{"compound": "isolated Ru adatom on an (0001)-oriented hcp Ru surface", "system": "unreconstructed", "method": "GGA-PBEsol", "remark": "not checked against measurements", "E_form vs. bulk [eV]": 1.50}